{"compound": "In-site Cu near the a-HfO2/a-In3GaZn2O8 interface", "system": "6-coordinated site (all O) in amorphous In3GaZn2O8, 0.6 Å away from interface 2", "method": "HISS", "remark": "one site in one model; not converged with the cell's size", "defect level (0/-1) above EV of a-In3GaZn2O8 [eV]": 1.28}